DFT results

Within a mean-field microkinetic model on r²SCAN+rVV10//rev-vdW-DF2 (worse than guessing on published processes), thermal ALD of Ru on Ru(0001) from RuH2(PF3)4, then N2H4 (doses: 10 Pa for 2 s then 100 Pa for 10 s, with 5 s purges) (remark: this model missed its lab check; unlimited, CVD-like growth from an endless supply of gas; the precursor alone deposits more if its residues can form a compound) is found to have a net Ru growth per cycle (300 °C) of 0.24 atoms/nm².